DFT results

- Zn4Si3GeN8 (space group #1): PBEsol mean bond length at the Si site for 4-fold coordination 1.755 Å
- Mg2GeSiN4 (space group #7): PBE mean bond length at the Si site for 4-fold coordination 1.772 Å